{"formula": "Pt8Sb", "sg": "I4/mmm", "case": "(100) surface, 8.4 Å film", "xc": "SCAN+rVV10", "work function Φ [eV]": 5.34}
{"formula": "LaAuZn2Ge", "sg": "I4mm, No. 107", "case": "Pt at the Au position (Pt_Au), 1 out of 5", "xc": "rMS-RPBEl", "remark": "doubtful: it includes the strain energy of another functional's geometry", "substitution energy [eV]": -0.50}
{"formula": "Pd4AuSn(110)", "sg": "C2/m, No. 12", "case": "14.2-Å-thick slab", "xc": "PBEsol", "surface energy σ [J m⁻²]": 1.67}
{"formula": "HfZr2TiO8", "sg": "C222, No. 21", "xc": "PBEsol", "formation enthalpy [eV atom⁻¹]": -3.43}
{"formula": "AuNiSb", "sg": "F-43m, No. 216", "case": "Hg at the Au position (Hg_Au), 1 out of 8", "xc": "SCAN+rVV10", "remark": "doubtful", "substitution energy [eV]": 0.34}
{"formula": "Sr8N4O", "sg": "F-43m, No. 216", "xc": "mBEEF", "remark": "doubtful: it includes the strain energy of another functional's geometry", "formation enthalpy [eV atom⁻¹]": -0.95}
{"formula": "Co2Ag2Cu(11-20)", "sg": "R3m, No. 160", "case": "5.3-Å-thick slab", "xc": "r2SCAN", "nearest-neighbor distance averaged over all atoms [angstrom]": 2.458, "slab thickness between the outermost nuclei [angstrom]": 4.321, "closest atom–atom distance [angstrom]": 2.263}
{"formula": "In5NP2As2", "sg": "Cm, No. 8", "xc": "SevenNet-l3i5 (machine-learned potential)", "lowest optical phonon frequency at Γ (imaginary shown as negative) [cm^-1]": 58.61}